Relaxed structures from a DFT study of Sr on In's site in InAl7N8 (Cm)

They can include metastable forms and reference structures, such as a clean host or a free molecule. Learned potentials proposed many of the starting structures, and made any amorphous part.

A periodic cell (Al56In7N64Sr, charge +1, atomic moments summing to 1.5 μB), relaxed in r2SCAN:
128
Lattice="-10.1702 -6.3149 -0.003 10.1702 -6.3149 0.003 0.0301 -6.3149 10.9582" pbc="T T T"
N -2.989 -9.454 0.003
N 1.93 -9.479 0.034
Al 0.009 -9.378 0.024
N -7.922 -6.314 0.008
Al -5.139 -6.312 0.043
N -3.169 -6.308 0.028
N 2.128 -6.321 0.013
Al 5.072 -6.315 0.042
N 7.071 -6.299 0.015
N -2.957 -3.157 0.002
N 1.94 -3.161 0.034
Al -0.019 -3.152 0.064
Al 2.599 -11.061 0.969
Al -2.64 -11.009 0.984
N -0.672 -7.98 1.026
Al -7.607 -7.887 0.965
Al -2.562 -7.874 0.958
Al 2.565 -7.89 0.966
Al 7.66 -7.918 0.977
N -5.724 -7.79 1.036
N 4.441 -7.776 1.015
N 4.445 -4.852 1.018
N -5.708 -4.827 1.034
Al -2.54 -4.738 0.958
Al 2.558 -4.74 0.963
N -0.658 -4.633 1.021
N -0.664 -1.724 1.049
N -0.748 -10.723 1.156
N -3.199 -11.067 2.786
Al 5.096 -11.064 2.774
Al 0.028 -11.037 2.847
N 1.917 -11.04 2.772
N -8.256 -7.914 2.775
Al -5.087 -7.878 2.77
N -3.172 -7.874 2.772
Al -0.004 -7.899 2.765
N 1.908 -7.915 2.766
Al 5.082 -7.874 2.762
N 6.993 -7.872 2.772
N -3.167 -4.753 2.771
Al 5.058 -4.755 2.774
Al -0.005 -4.719 2.76
N 1.913 -4.721 2.769
Al -0.001 -1.608 2.752
N -0.717 -9.465 3.531
N -5.785 -6.312 3.527
N 4.371 -6.32 3.53
N -0.707 -3.164 3.533
Al -2.498 -12.633 3.66
N -0.571 -12.632 3.672
Al 2.503 -12.642 3.662
Al -7.575 -9.474 3.658
N -5.658 -9.475 3.672
Al -2.617 -9.466 3.663
Al 2.605 -9.469 3.657
N 4.516 -9.466 3.669
Al 7.575 -9.472 3.657
Al -2.49 -6.312 3.657
N -0.569 -6.316 3.668
Al 2.487 -6.317 3.66
In -5.057 -12.631 5.477
N -2.945 -12.632 5.491
Al -0.005 -12.637 5.527
N 1.941 -12.635 5.512
In -10.139 -9.452 5.459
N -8.037 -9.48 5.493
Al -5.099 -9.475 5.517
N -3.144 -9.48 5.509
In 0.028 -9.488 5.485
N 2.13 -9.471 5.488
Al 5.077 -9.471 5.514
N 7.025 -9.464 5.506
In -5.068 -6.316 5.482
N -2.957 -6.314 5.489
Al -0.006 -6.314 5.501
N 1.939 -6.317 5.514
Al -2.521 -14.209 6.439
Al 2.562 -14.214 6.439
Al -7.597 -11.056 6.433
Al -2.522 -11.056 6.44
Al 2.56 -11.054 6.436
Al 7.626 -11.042 6.421
Al -2.546 -7.897 6.425
Al 2.572 -7.893 6.436
N -0.641 -14.1 6.505
N -0.641 -11.167 6.5
N -5.725 -10.942 6.497
N 4.433 -10.936 6.49
N -5.735 -8.009 6.492
N 4.443 -8.008 6.494
N -0.658 -7.785 6.473
N -0.66 -4.841 6.465
Al 0.033 -17.317 8.158
N -3.155 -14.226 8.244
Al 0.01 -14.182 8.24
Al 0.009 -11.078 8.244
N 1.925 -11.075 8.248
Al -5.063 -11.035 8.233
N -3.153 -11.034 8.244
Al 5.069 -11.02 8.228
N 6.981 -11.011 8.23
Al -5.098 -7.927 8.229
N -3.189 -7.931 8.23
Al 0.033 -7.944 8.183
N 1.921 -7.873 8.249
Al 5.103 -7.913 8.23
N 1.924 -14.198 8.253
N -8.252 -11.077 8.25
N -0.8 -6.312 8.717
N -0.693 -12.635 9.01
N -5.78 -9.483 9.006
N 4.383 -9.465 8.998
Al -2.498 -15.781 9.133
Al 2.515 -15.792 9.138
Al -7.511 -12.637 9.139
N -5.608 -12.632 9.125
Al -2.588 -12.629 9.143
Al 2.615 -12.634 9.14
N 4.546 -12.63 9.147
Al 7.474 -12.629 9.077
Al -2.478 -9.477 9.134
N -0.551 -9.468 9.147
Al 2.501 -9.476 9.142
N -0.559 -15.804 9.157
Sr -0.023 -18.806 10.851
In 0.049 -12.606 10.953
In -5.03 -9.466 10.953
In 5.095 -9.464 10.95

A periodic cell (Al28In3N32Sr, charge +2, net moment 3 μB), relaxed in HSE06 with forces of up to 0.26 eV/Å left:
64
Lattice="-5.0701 6.3149 5.4776 5.0701 6.3149 -5.4776 -5.1002 6.3149 -5.4806" pbc="T T T"
Al -0.043 11.008 -8.21
N -0.744 9.457 -7.426
Al -2.615 9.47 -7.309
Al -2.522 12.615 -7.296
N -0.598 12.613 -7.298
Al -2.637 15.774 -7.284
N -2.76 6.314 -5.456
N 1.99 6.322 -5.454
In -0.009 9.472 -5.506
N 2.087 9.477 -5.464
Al -5.089 9.566 -5.478
In -5.086 12.641 -5.483
N -2.984 12.618 -5.467
Al -0.004 6.31 -5.432
N -3.17 9.457 -5.447
Al -0.038 12.619 -5.449
Al -5.134 15.782 -5.412
N -3.174 15.779 -5.443
N -0.634 7.78 -4.46
Al 2.434 7.922 -4.487
Al -2.488 7.97 -4.461
N -5.772 10.95 -4.466
Al -2.556 11.056 -4.522
N -0.679 11.151 -4.473
Al -2.563 14.196 -4.531
N -5.769 14.295 -4.465
N -5.745 17.232 -4.454
N -5.824 8.209 -4.338
Al 0.008 10.972 -2.775
N -3.188 4.702 -2.697
N 1.892 4.744 -2.708
Al -0.013 4.763 -2.718
N -3.182 7.901 -2.704
Al -0.026 7.857 -2.69
N 1.88 7.868 -2.686
Al -5.107 11.011 -2.734
N -3.208 11.007 -2.721
Al -5.109 14.242 -2.738
N -3.204 14.235 -2.724
Al -5.074 7.9 -2.617
N -0.813 12.622 -2.223
N -5.822 9.468 -1.958
N -0.725 6.299 -1.947
Al -7.511 12.623 -1.912
Al -2.735 12.623 -1.866
Al -2.514 3.144 -1.814
N -0.58 3.139 -1.811
Al -2.606 6.293 -1.813
Al -2.5 9.474 -1.806
N -0.582 9.466 -1.804
N -5.621 12.621 -1.809
Sr 0.015 0.133 -0.11
N -3.167 6.31 0.03
In -5.066 9.486 -0.013
N -2.975 9.466 0.011
Al -2.549 4.74 0.944
Al -2.535 7.886 0.939
N -5.75 7.788 0.981
Al -7.606 10.962 1.013
Al -2.496 11.02 0.976
N -5.737 11.164 1.007
Al -5.06 7.95 2.674
N -3.172 4.754 2.782
N -3.174 7.859 2.777

A periodic cell (Al28In3N32Sr, charge +1, net moment 2 μB), relaxed in HSE06:
64
Lattice="-5.0701 6.3149 5.4776 5.0701 6.3149 -5.4776 -5.1002 6.3149 -5.4806" pbc="T T T"
Al -0.028 11.009 -8.213
N -0.736 9.457 -7.424
Al -2.612 9.466 -7.305
Al -2.512 12.616 -7.296
N -0.589 12.616 -7.294
Al -2.633 15.778 -7.283
N -2.852 6.315 -5.471
N 1.971 6.321 -5.456
In -0.008 9.471 -5.502
N 2.089 9.482 -5.469
Al -5.076 9.559 -5.469
In -5.073 12.642 -5.486
N -2.973 12.619 -5.464
Al -0.074 6.308 -5.43
N -3.16 9.457 -5.447
Al -0.029 12.619 -5.446
Al -5.118 15.79 -5.411
N -3.162 15.785 -5.445
Al -2.495 7.871 -4.519
Al 2.419 7.921 -4.489
N -5.761 10.956 -4.474
Al -2.55 11.044 -4.522
N -0.671 11.152 -4.474
Al -2.556 14.21 -4.532
N -5.757 14.297 -4.472
N -0.614 7.802 -4.441
N -5.764 17.208 -4.436
N -5.839 8.223 -4.323
Al 0.017 10.981 -2.77
N -3.177 4.707 -2.708
N 1.898 4.745 -2.699
Al -0.007 4.754 -2.714
N -3.171 7.897 -2.71
Al -0.022 7.863 -2.688
N 1.884 7.866 -2.68
Al -5.111 11.019 -2.734
N -3.208 11.003 -2.724
Al -5.113 14.232 -2.736
N -3.205 14.24 -2.728
Al -5.06 7.9 -2.624
N -0.823 12.621 -2.24
N -5.813 9.468 -1.956
N -0.718 6.298 -1.943
Al -2.743 12.624 -1.871
N -0.576 3.131 -1.802
Al -2.512 3.153 -1.826
Al -2.604 6.293 -1.82
Al -2.497 9.465 -1.819
N -0.578 9.473 -1.8
Al -7.54 12.623 -1.812
N -5.617 12.62 -1.831
Sr -0.074 0.131 -0.096
N -3.158 6.309 0.03
In -5.061 9.485 -0.011
N -2.97 9.46 0.005
Al -2.527 7.885 0.947
Al -2.54 4.741 0.953
N -5.742 7.787 0.98
Al -2.509 11.02 0.976
Al -7.604 11.059 0.955
N -5.711 11.137 1.03
Al -5.052 7.941 2.677
N -3.163 4.748 2.774
N -3.167 7.864 2.769

A periodic cell (Al28In3N32Sr, charge -1), relaxed in HSE06:
64
Lattice="-5.0701 6.3149 5.4776 5.0701 6.3149 -5.4776 -5.1002 6.3149 -5.4806" pbc="T T T"
Al -0.054 11.003 -8.197
N -0.744 9.44 -7.406
Al -2.632 9.46 -7.296
Al -2.509 12.63 -7.299
N -0.592 12.63 -7.301
Al -2.632 15.8 -7.296
N -2.73 6.315 -5.477
In 0.018 9.458 -5.494
N 2.102 9.485 -5.478
In -5.074 12.63 -5.494
N -2.975 12.63 -5.466
Al -0.044 12.63 -5.454
Al -0.098 6.315 -5.433
N 1.917 6.315 -5.45
Al -5.144 9.48 -5.413
N -3.175 9.461 -5.445
Al -5.144 15.779 -5.413
N -3.175 15.799 -5.444
Al -2.494 7.889 -4.519
Al 2.533 7.909 -4.505
N -5.761 10.978 -4.478
Al -2.543 11.044 -4.528
N -0.667 11.135 -4.521
Al -2.543 14.215 -4.528
N -5.761 14.281 -4.478
N -0.617 7.816 -4.429
N -5.818 8.121 -4.389
N -5.818 17.138 -4.389
Al -0.05 11.083 -2.765
N -3.189 4.72 -2.716
Al -0.008 4.745 -2.694
N 1.892 4.753 -2.681
Al -5.124 7.942 -2.72
N -3.189 7.91 -2.716
Al -0.008 7.885 -2.694
N 1.892 7.876 -2.681
Al -5.104 11.029 -2.74
N -3.204 11.008 -2.729
Al -5.104 14.23 -2.74
N -3.204 14.252 -2.729
N -0.818 12.63 -2.147
N -0.726 6.315 -1.951
N -5.814 9.505 -1.928
N -5.618 12.63 -1.853
Al -2.634 12.63 -1.859
N -0.583 3.145 -1.807
Al -2.503 3.159 -1.827
Al -2.621 6.315 -1.827
Al -2.503 9.471 -1.827
N -0.583 9.485 -1.807
Al -7.531 12.63 -1.831
N -3.163 6.315 0.027
In -5.052 9.486 -0.016
N -2.968 9.459 -0.001
Sr -10.127 12.63 -0.044
Al -2.537 4.74 0.954
N -5.737 7.809 0.957
Al -2.537 7.889 0.953
Al -2.537 11.035 0.972
Al -7.564 11.055 0.958
N -5.687 11.128 1.049
Al -5.12 7.861 2.713
N -3.185 4.764 2.765
N -3.184 7.866 2.765

A periodic cell (Al28In3N32Sr, net moment 1 μB), relaxed in HSE06 with forces of up to 0.26 eV/Å left:
64
Lattice="-5.0701 6.3149 5.4776 5.0701 6.3149 -5.4776 -5.1002 6.3149 -5.4806" pbc="T T T"
Al -0.039 11.022 -8.202
N -0.737 9.457 -7.411
Al -2.618 9.473 -7.286
Al -2.504 12.63 -7.298
N -0.589 12.63 -7.291
Al -2.619 15.787 -7.285
N -2.795 6.315 -5.469
N 1.952 6.315 -5.457
In 0.016 9.456 -5.494
N 2.106 9.484 -5.467
In -5.072 12.63 -5.486
N -2.971 12.63 -5.465
Al -0.032 12.63 -5.461
Al -0.076 6.315 -5.416
Al -5.127 9.479 -5.401
N -3.167 9.465 -5.441
Al -5.128 15.781 -5.401
N -3.168 15.795 -5.441
Al -2.516 7.882 -4.511
Al 2.55 7.915 -4.495
N -5.757 10.971 -4.47
Al -2.556 11.042 -4.532
N -0.673 11.153 -4.497
Al -2.557 14.217 -4.533
N -5.757 14.289 -4.47
N -0.629 7.811 -4.431
N -5.785 8.082 -4.408
N -5.785 17.177 -4.408
Al 0.008 10.987 -2.796
N -3.18 4.718 -2.703
Al -0.006 4.757 -2.696
N 1.897 4.753 -2.684
Al -5.109 7.923 -2.724
N -3.18 7.912 -2.703
Al -0.006 7.873 -2.696
N 1.897 7.877 -2.684
Al -5.11 11.018 -2.735
N -3.203 11.007 -2.727
Al -5.11 14.241 -2.735
N -3.203 14.252 -2.727
N -0.848 12.63 -2.294
N -0.721 6.315 -1.944
N -5.807 9.487 -1.933
Al -2.752 12.63 -1.864
N -0.577 3.144 -1.798
Al -2.503 3.166 -1.819
Al -2.614 6.315 -1.822
Al -2.503 9.464 -1.819
N -0.577 9.485 -1.798
Al -7.516 12.63 -1.813
N -5.603 12.63 -1.832
Sr -0.015 12.63 -0.171
N -3.158 6.315 0.034
In -5.054 9.489 -0.016
N -2.963 9.461 0.011
Al -2.527 4.742 0.953
N -5.743 7.792 0.981
Al -2.528 7.887 0.953
Al -2.52 11.03 0.983
Al -7.586 11.063 0.966
N -5.7 11.134 1.047
Al -5.062 7.957 2.682
N -3.169 4.763 2.777
N -3.169 7.867 2.777

A periodic cell (Al28In3N32Sr, charge +3), relaxed in HSE06 with forces of up to 0.52 eV/Å left:
64
Lattice="-5.0701 6.3149 5.4776 5.0701 6.3149 -5.4776 -5.1002 6.3149 -5.4806" pbc="T T T"
N -1.078 11.869 -9.51
N -1.153 13.133 -9.421
Al 0.026 11.095 -8.022
N -0.696 9.49 -7.476
Al -2.564 9.439 -7.369
Al -2.593 15.763 -7.365
Al -2.522 12.585 -7.211
N -0.578 12.569 -7.049
N -3.121 9.451 -5.479
In 0.04 9.487 -5.505
N -3.147 15.786 -5.487
N 2.185 9.367 -5.442
N -3.036 12.594 -5.418
Al 2.217 7.733 -4.517
N -0.572 7.792 -4.475
Al -2.414 7.857 -4.49
N -5.726 10.949 -4.518
Al -2.479 11.053 -4.479
Al -2.536 14.187 -4.522
N -5.757 14.466 -4.467
N -0.622 11.11 -4.434
Al -0.044 4.771 -2.805
Al -5.065 10.999 -2.775
N -3.18 4.701 -2.717
N 1.871 4.735 -2.683
Al -0.02 7.841 -2.718
N 1.881 7.816 -2.656
N -3.196 7.863 -2.732
N -3.176 10.989 -2.728
Al 0.002 11.086 -2.686
Al -5.058 14.237 -2.737
N -3.166 14.226 -2.736
Al -5.07 7.749 -2.506
N -5.785 9.394 -2.08
N -0.742 12.636 -2.022
N -0.549 3.153 -1.853
N -0.711 6.288 -1.942
Al -7.56 12.578 -1.872
N -5.668 12.614 -1.941
Al -2.605 12.603 -1.865
Al -2.488 3.116 -1.825
Al -2.588 6.281 -1.805
N -0.588 9.45 -1.841
Al -2.51 9.467 -1.833
Al 0.261 3.741 -0.301
Sr 0.214 0.999 -0.234
Al 0.126 9.289 -0.167
In -5.081 9.469 -0.093
Al -5.255 12.605 -0.071
N -3.337 12.59 -0.078
In -0.037 6.431 0.039
N -2.948 9.497 0.009
N -7.898 12.632 -0.017
N -3.091 6.299 0.057
Al -5.037 6.279 0.16
N -5.743 7.81 0.93
Al -7.619 11.066 0.926
Al -2.793 11.115 0.912
Al -2.511 4.681 0.956
Al -2.543 7.917 0.964
N -5.736 11.116 0.961
Al -5.109 7.86 2.611
N -3.15 4.71 2.745
N -3.193 7.856 2.765

A periodic cell (Al28In3N32Sr, charge +2, net moment 3 μB), relaxed in DD-RSH-CAM with forces of up to 0.17 eV/Å left:
64
Lattice="-5.0701 6.3149 5.4776 5.0701 6.3149 -5.4776 -5.1002 6.3149 -5.4806" pbc="T T T"
Al -0.041 11.013 -8.209
N -0.744 9.459 -7.433
Al -2.614 9.472 -7.313
Al -2.52 12.616 -7.296
N -0.596 12.62 -7.295
Al -2.631 15.77 -7.288
N -2.769 6.312 -5.457
N 1.984 6.32 -5.456
N -3.17 9.456 -5.451
In -0.013 9.476 -5.51
N 2.085 9.473 -5.462
Al -5.09 9.568 -5.469
In -5.087 12.649 -5.483
N -2.984 12.62 -5.468
Al -0.013 6.306 -5.433
Al -0.037 12.622 -5.444
Al -5.129 15.784 -5.417
N -3.167 15.78 -5.445
N -0.633 7.783 -4.463
Al 2.434 7.917 -4.49
Al -2.487 7.961 -4.466
N -5.768 10.957 -4.468
Al -2.553 11.058 -4.525
N -0.677 11.152 -4.475
Al -2.561 14.196 -4.53
N -5.769 14.306 -4.465
N -5.747 17.226 -4.45
N -5.823 8.192 -4.348
Al 0.007 10.975 -2.777
N -3.185 4.705 -2.696
N 1.889 4.746 -2.707
Al -0.015 4.766 -2.714
N -3.182 7.901 -2.706
Al -0.026 7.859 -2.695
N 1.878 7.867 -2.69
Al -5.108 11.009 -2.736
N -3.209 11.007 -2.725
Al -5.109 14.243 -2.739
N -3.204 14.231 -2.722
Al -5.075 7.901 -2.624
N -0.81 12.62 -2.21
N -5.814 9.466 -1.955
N -0.725 6.303 -1.946
Al -7.516 12.619 -1.905
Al -2.731 12.62 -1.869
Al -2.518 3.145 -1.812
N -0.581 3.137 -1.805
Al -2.605 6.295 -1.811
Al -2.5 9.475 -1.807
N -0.584 9.467 -1.809
N -5.625 12.621 -1.814
Sr 0.007 0.113 -0.09
N -3.163 6.311 0.036
In -5.066 9.488 -0.013
N -2.973 9.466 0.01
Al -2.543 4.736 0.944
Al -2.534 7.891 0.944
N -5.748 7.79 0.984
Al -7.602 10.968 1.011
Al -2.498 11.019 0.977
N -5.734 11.162 1.013
Al -5.065 7.946 2.675
N -3.171 4.75 2.779
N -3.178 7.858 2.781

A periodic cell (Al28In3N32Sr, charge +1, net moment 2 μB), relaxed in DD-RSH-CAM:
64
Lattice="-5.0701 6.3149 5.4776 5.0701 6.3149 -5.4776 -5.1002 6.3149 -5.4806" pbc="T T T"
Al -0.03 11.008 -8.214
N -0.736 9.457 -7.427
Al -2.61 9.466 -7.306
Al -2.512 12.616 -7.296
N -0.589 12.617 -7.292
Al -2.63 15.777 -7.284
N -2.85 6.316 -5.471
N 1.968 6.32 -5.456
In -0.012 9.474 -5.503
N 2.09 9.479 -5.468
Al -5.074 9.563 -5.471
In -5.076 12.642 -5.484
N -2.973 12.62 -5.465
Al -0.08 6.308 -5.429
N -3.158 9.459 -5.447
Al -0.029 12.619 -5.441
Al -5.119 15.789 -5.409
N -3.16 15.784 -5.445
Al -2.493 7.87 -4.518
Al 2.412 7.919 -4.492
N -5.76 10.951 -4.474
Al -2.547 11.048 -4.522
N -0.671 11.154 -4.471
Al -2.553 14.209 -4.533
N -5.757 14.3 -4.471
N -0.615 7.801 -4.44
N -5.763 17.208 -4.434
N -5.84 8.219 -4.325
Al 0.018 10.979 -2.773
N -3.178 4.706 -2.707
N 1.899 4.745 -2.699
Al -0.006 4.758 -2.716
N -3.172 7.897 -2.709
Al -0.023 7.863 -2.69
N 1.883 7.867 -2.683
Al -5.112 11.017 -2.736
N -3.208 11.006 -2.725
Al -5.114 14.233 -2.737
N -3.206 14.238 -2.729
Al -5.06 7.901 -2.619
N -0.823 12.622 -2.234
N -5.811 9.466 -1.958
N -0.718 6.299 -1.945
Al -2.75 12.625 -1.868
N -0.577 3.133 -1.802
Al -2.513 3.152 -1.825
Al -2.602 6.292 -1.821
Al -2.497 9.467 -1.818
N -0.579 9.473 -1.801
Al -7.54 12.623 -1.811
N -5.619 12.619 -1.833
Sr -0.073 0.13 -0.094
N -3.155 6.308 0.031
In -5.065 9.486 -0.01
N -2.969 9.461 0.005
Al -2.525 7.886 0.946
Al -2.537 4.738 0.952
N -5.741 7.785 0.984
Al -2.506 11.018 0.975
Al -7.601 11.06 0.955
N -5.712 11.14 1.031
Al -5.051 7.945 2.676
N -3.164 4.747 2.774
N -3.168 7.866 2.768

A periodic cell (Al28In3N32Sr, charge -1), relaxed in DD-RSH-CAM:
64
Lattice="-5.0701 6.3149 5.4776 5.0701 6.3149 -5.4776 -5.1002 6.3149 -5.4806" pbc="T T T"
Al -0.055 11.002 -8.198
N -0.744 9.44 -7.408
Al -2.63 9.46 -7.298
Al -2.51 12.63 -7.298
N -0.593 12.63 -7.301
Al -2.63 15.8 -7.297
N -2.73 6.315 -5.477
In 0.015 9.458 -5.493
N 2.102 9.485 -5.478
In -5.077 12.63 -5.493
N -2.975 12.63 -5.466
Al -0.045 12.63 -5.452
Al -0.099 6.315 -5.431
N 1.919 6.315 -5.45
Al -5.145 9.48 -5.411
N -3.173 9.461 -5.444
Al -5.145 15.779 -5.411
N -3.173 15.799 -5.444
Al -2.492 7.887 -4.519
Al 2.535 7.912 -4.505
N -5.761 10.976 -4.477
Al -2.541 11.046 -4.528
N -0.667 11.137 -4.52
Al -2.542 14.213 -4.528
N -5.761 14.283 -4.476
N -0.617 7.814 -4.428
N -5.818 8.123 -4.388
N -5.818 17.136 -4.388
Al -0.051 11.085 -2.766
N -3.189 4.721 -2.717
Al -0.009 4.747 -2.695
N 1.892 4.753 -2.682
Al -5.125 7.943 -2.721
N -3.19 7.909 -2.717
Al -0.009 7.884 -2.695
N 1.892 7.877 -2.682
Al -5.105 11.028 -2.741
N -3.204 11.008 -2.73
Al -5.105 14.232 -2.741
N -3.204 14.251 -2.73
N -0.818 12.63 -2.149
N -0.725 6.315 -1.952
N -5.814 9.505 -1.93
N -5.619 12.63 -1.854
Al -2.632 12.63 -1.86
N -0.584 3.145 -1.808
Al -2.504 3.159 -1.826
Al -2.619 6.315 -1.828
Al -2.504 9.471 -1.826
N -0.584 9.485 -1.807
Al -7.532 12.63 -1.83
N -3.161 6.315 0.027
In -5.055 9.486 -0.015
N -2.968 9.459 -0.001
Sr -10.13 12.63 -0.043
Al -2.535 4.738 0.954
N -5.737 7.807 0.958
Al -2.535 7.892 0.953
Al -2.535 11.033 0.972
Al -7.562 11.057 0.958
N -5.687 11.131 1.05
Al -5.121 7.86 2.712
N -3.185 4.764 2.764
N -3.185 7.866 2.764

A periodic cell (Al28In3N32Sr, net moment 1 μB), relaxed in DD-RSH-CAM with forces of up to 0.32 eV/Å left:
64
Lattice="-5.0701 6.3149 5.4776 5.0701 6.3149 -5.4776 -5.1002 6.3149 -5.4806" pbc="T T T"
Al -0.041 11.021 -8.204
N -0.736 9.456 -7.414
Al -2.616 9.474 -7.286
Al -2.505 12.63 -7.298
N -0.59 12.63 -7.291
Al -2.616 15.786 -7.286
N -2.795 6.315 -5.47
N 1.955 6.315 -5.456
In 0.012 9.458 -5.493
N 2.105 9.484 -5.468
In -5.076 12.63 -5.486
N -2.972 12.63 -5.465
Al -0.033 12.63 -5.459
Al -0.077 6.315 -5.415
Al -5.129 9.48 -5.399
N -3.166 9.465 -5.441
Al -5.129 15.78 -5.399
N -3.166 15.794 -5.441
Al -2.514 7.88 -4.512
Al 2.552 7.919 -4.494
N -5.758 10.969 -4.468
Al -2.554 11.043 -4.534
N -0.673 11.156 -4.493
Al -2.554 14.216 -4.534
N -5.758 14.29 -4.468
N -0.63 7.809 -4.431
N -5.786 8.085 -4.408
N -5.786 17.175 -4.408
Al 0.01 10.984 -2.798
N -3.181 4.719 -2.705
Al -0.007 4.758 -2.699
N 1.896 4.752 -2.684
Al -5.111 7.924 -2.726
N -3.181 7.911 -2.705
Al -0.006 7.871 -2.699
N 1.896 7.878 -2.684
Al -5.109 11.018 -2.736
N -3.202 11.009 -2.728
Al -5.109 14.242 -2.736
N -3.202 14.25 -2.728
N -0.845 12.63 -2.285
N -0.72 6.315 -1.947
N -5.806 9.489 -1.936
Al -2.756 12.63 -1.863
N -0.579 3.145 -1.798
Al -2.504 3.166 -1.818
Al -2.612 6.315 -1.823
Al -2.505 9.463 -1.818
N -0.579 9.485 -1.798
Al -7.514 12.63 -1.812
N -5.604 12.63 -1.833
Sr -0.013 12.63 -0.159
N -3.157 6.315 0.034
In -5.058 9.486 -0.015
N -2.965 9.46 0.01
Al -2.526 4.741 0.952
N -5.743 7.788 0.985
Al -2.526 7.889 0.952
Al -2.519 11.026 0.983
Al -7.584 11.065 0.965
N -5.7 11.136 1.046
Al -5.06 7.961 2.68
N -3.169 4.762 2.777
N -3.168 7.868 2.777

A periodic cell (Al28In3N32Sr, charge +3), relaxed in DD-RSH-CAM with forces of up to 0.18 eV/Å left:
64
Lattice="-5.0701 6.3149 5.4776 5.0701 6.3149 -5.4776 -5.1002 6.3149 -5.4806" pbc="T T T"
N -1.09 11.892 -9.495
N -1.152 13.137 -9.423
Al 0.021 11.101 -8.023
N -0.7 9.494 -7.482
Al -2.568 9.444 -7.372
Al -2.59 15.764 -7.368
Al -2.522 12.59 -7.211
N -0.572 12.573 -7.045
N -3.122 9.455 -5.479
In 0.033 9.488 -5.506
N -3.14 15.779 -5.488
N 2.179 9.368 -5.443
N -3.032 12.598 -5.418
Al 2.219 7.735 -4.519
N -0.569 7.795 -4.477
Al -2.408 7.855 -4.494
N -5.727 10.938 -4.516
Al -2.478 11.061 -4.477
Al -2.527 14.183 -4.517
N -5.749 14.457 -4.476
N -0.622 11.112 -4.432
Al -0.045 4.775 -2.8
Al -5.064 10.994 -2.775
N -3.183 4.706 -2.718
N 1.866 4.739 -2.682
Al -0.02 7.839 -2.723
N 1.878 7.821 -2.659
N -3.195 7.863 -2.737
N -3.177 10.987 -2.728
Al 0 11.086 -2.688
Al -5.061 14.242 -2.744
N -3.17 14.228 -2.735
Al -5.069 7.75 -2.507
N -5.783 9.393 -2.074
N -0.753 12.633 -2.029
N -0.556 3.156 -1.851
N -0.714 6.292 -1.946
Al -7.556 12.582 -1.875
N -5.669 12.613 -1.945
Al -2.614 12.603 -1.865
Al -2.493 3.116 -1.824
Al -2.587 6.285 -1.807
N -0.586 9.447 -1.841
Al -2.506 9.468 -1.829
Al 0.253 3.719 -0.293
Sr 0.215 0.974 -0.24
Al 0.137 9.275 -0.174
In -5.082 9.465 -0.086
Al -5.262 12.606 -0.068
N -3.343 12.591 -0.073
In -0.038 6.416 0.036
N -2.948 9.502 0.011
N -7.881 12.629 -0.018
N -3.089 6.297 0.056
Al -5.04 6.281 0.163
N -5.737 7.808 0.942
Al -7.613 11.063 0.925
Al -2.792 11.12 0.916
Al -2.512 4.677 0.956
Al -2.535 7.92 0.958
N -5.732 11.114 0.965
Al -5.11 7.857 2.623
N -3.148 4.712 2.744
N -3.19 7.86 2.759
